monoclinic BaSnO2 (space group No. 14) was studied in r2SCAN+rVV10, where its formation enthalpy equals -2.3 eV per atom.

trigonal Cr2Rh4C (space group No. 164) was studied in DFT-r2SCAN, where its formation enthalpy equals 0.0 eV per atom.

Within DFT-PBEsol, orthorhombic ZrPdSi (space group No. 62) is found to have a formation enthalpy of -1.1 eV per atom.

rhombohedral Mn3Co4Ge (space group No. 166) was studied in DFT-r2SCAN, where its formation enthalpy equals -0.2 eV per atom.